compound, space group, case, method, result, measured
KTa(PO₄)₂, No. 15, -, r2SCAN, enthalpy of formation -2.67 eV per atom, -
Ba7CaTi8O24, R3m, -, r²SCAN+rVV10, net magnetic moment μ 0.00 μB/atom, -
Li₃AlF₆ (lithium hexafluoroaluminate), No. 146, -, a switching path, intrinsic coercive field 29.8 MV/cm, -
K₂TeI₂Cl₄, No. 87, -, r2SCAN, clamped-ion dielectric permittivity ε(∞) 3.84, -
LiAgTe, No. 62, -, HSE06, computed energy gap 1.33 eV, -
CsRbSiSe₃, No. 12, temperature: 300, "Boltzmann equation in PET-MAD, on a structure that the potential relaxed and DFT didn't", "orientationally averaged κ_ph at T = 300 K from the BTE with MLIP force constants 0.43 W/m-K; lattice contribution to the thermal conductivity at 300 K, maximum over all directions (Boltzmann transport, machine-learnt potential) 0.54 W/m-K; min. principal κ_L (300 K, BTE, MLIP) 0.31 W/m-K; MLIP-based Boltzmann-transport lattice thermal conductivity anisotropy (highest/lowest direction) at 300 K 1.78; directionally averaged lattice thermal conductivity κ_L of the isotopically pure crystal at 300 K from the phonon BTE with an ML potential 0.43 W/m-K; avg. phonon linewidth/frequency (300 K, BTE, ML potential) 7.2 %", -
zinc-blende CdSe, F-43m, -, r²SCAN+rVV10, computed energy gap 1.02 eV, "band gap 1.7 eV (sphalerite, 300 K, direct)"
Na₅Hf₂F₁₃, No. 12, -, r2SCAN, computed E_g (direct) 7.60 eV, -